formula; space group; case; theory; result
KAuSeO₆; P312; at a pressure of 4 GPa; PBE; "lowest optical phonon at the zone centre (negative if imaginary) 130.5 cm⁻¹; mean electronic relative permittivity 5.169; long-wavelength refractive index (mean over directions) 2.273"
FePdCo2; P4/mmm; -; PET-OMat-S (machine-learned potential); lowest optical phonon at the zone centre (negative if imaginary) 120.0 cm⁻¹
Ru₂Co₂CuAl₃; P2/m; -; SevenNet-0 (machine-learned potential); lowest optical phonon at the zone centre (negative if imaginary) 90.23 cm⁻¹
ordered Ge₀.₃₇₅Si₀.₆₂₅; Amm2; (100)-plane biaxial strain: +1%; SevenNet-0 (machine-learned potential); lowest optical phonon at the zone centre (negative if imaginary) 95.58 cm⁻¹
HgCd3S2Se2; P3m1; +1% biaxial strain in the (0001) plane; PBEsol; lowest optical phonon at the zone centre (negative if imaginary) 22.64 cm⁻¹
Ga3AlPBi3; Cm; -; PET-MAD-S 1.6 (machine-learned potential); lowest optical phonon at the zone centre (negative if imaginary) 37.21 cm⁻¹
RhCu₅Al₆; Pmmm; -; MACE-MPA-0 (machine-learned potential); lowest optical phonon at the zone centre (negative if imaginary) 69.46 cm⁻¹
ZrRu₆Ge₃Si₃; P6̄m2; -; PET-OMat-S (machine-learned potential); lowest optical phonon at the zone centre (negative if imaginary) -161.8 cm⁻¹
PtNi₃Ge₄; Pm; -; SevenNet-l3i5 (machine-learned potential); lowest optical phonon at the zone centre (negative if imaginary) 78.95 cm⁻¹
NaMgAs; P4/nmm; -; PBEsol; lowest optical phonon at the zone centre (negative if imaginary) 83.15 cm⁻¹
Sn₂C₅Si; P3m1; -; PET-MAD-S 1.6 (machine-learned potential); lowest optical phonon at the zone centre (negative if imaginary) 73.37 cm⁻¹
MnIn2O4; Fd-3m; +0.75% biaxial strain in the (001) plane; PBE; lowest optical phonon at the zone centre (negative if imaginary) 77.74 cm⁻¹